V2Ru (space group P-3m1), (10-11) surface, 10.7 Å film
functional: HSE12s
WF: 3.94 eV

FeAlGe(001) slab (space group P4/nmm, no. 129), film 5.5 angstroms in thickness
functional: AM05
WF: 3.79 eV